We ran HLE17 on ZrSi2C3 (No. 44) (+1.5% uniaxial strain parallel to [010]) and found that its calculated band gap is 0.9 eV.
When NiSi2 (Fm-3m) (+2% biaxial strain in the (001) plane) is calculated with MACE-MPA-0 (machine-learned potential), the lowest optical phonon at the zone centre (negative if imaginary) is 248.2 cm⁻¹.
We ran PBEsol on ScCuSe2 (No. 12) and found that its shear modulus (Hill average) is 33.92 GPa, its Young's modulus (Hill average) is 86.36 GPa, its Poisson's ratio (Hill average) is 0.273, its longitudinal speed of sound in a polycrystal is 4.424 km/s and its transverse speed of sound in a polycrystal is 2.473 km/s.
When GaSbNAs (No. 31) is calculated with HSE06, the lowest optical phonon at the zone centre (negative if imaginary) is -256.5 cm⁻¹.
We ran SCAN+rVV10 on Ba4Cl3FAt4 (No. 121) and found that its volume is 35 Å³ per atom.
We ran PET-OMAD-S (machine-learned potential) on Sn2Si3C4Ge (No. 160) and found that its volume is 14 Å³ per atom.
When BaB2SiS6 (No. 1) is calculated with r²SCAN, the static dielectric constant is 10.
We ran PBEsol on Ti3Te (Pm-3n) (remark: doubtful) and found that its phonon-limited resistivity at 300 K is 88 μΩ cm.
We ran PBEsol on CsRbZnTe (No. 216) and found that its elastic constant C44 is 10.74 GPa, its Poisson's ratio (Hill average) is 0.286, its longitudinal speed of sound in a polycrystal is 2.326 km/s, its transverse speed of sound in a polycrystal is 1.273 km/s and its elastic Debye temperature is 123.8 K.
When Co2N (No. 58) (+5.4% shear, axes [010] and [100]) is calculated with HISS (remark: doubtful: it relaxed to a cell whose proportions differ from the given one's by over 8%; without LO-TO splitting), the highest zone-center phonon is 685 cm⁻¹.
We ran SevenNet-0 (machine-learned potential) on Pb2CoZnO2Se2 (P3m1) (remark: not the ground state) and found that its lowest optical phonon at the zone centre (negative if imaginary) is 26.45 cm⁻¹.
We ran PET-OMat-S (machine-learned potential) on RhCu2Zn4 (No. 139) (remark: without LO-TO splitting) and found that its highest zone-center phonon is 253 cm⁻¹.
We ran r2SCAN+D3(BJ) on As4S7 (No. 2) and found that its electron effective mass is 0.38 electron masses.
When Ti4Rh3Au5 (C2/m) is calculated with HSE06, the formation energy is -0.5 eV per atom.
When Na2SnCl5F (Cm) is calculated with HSE06 (remark: doubtful), the hole mass (harmonic mean over directions) is 3.692 m_e.
We ran HSE06 on Al2PSb (No. 156) (-3% uniaxial strain parallel to [11-20]) and found that its calculated band gap is 0.8 eV.